First-principles data

Task: estimate the vdW-DF result for Sc₄In₃N₇ (No. 160).
Answer: relative energy taking the R3̄m atomic ordering with 29% unlike-species pairs as zero -0.513 meV/atom

Task: estimate the AM05 result for AuCuV₂Te₄ (No. 187).
Answer: density of states within about 0.2 eV of the Fermi energy 0.937 states/eV per atom, spin polarisation near the Fermi level 91.83 % and maximum site-projected spin moment 2.042 μ_B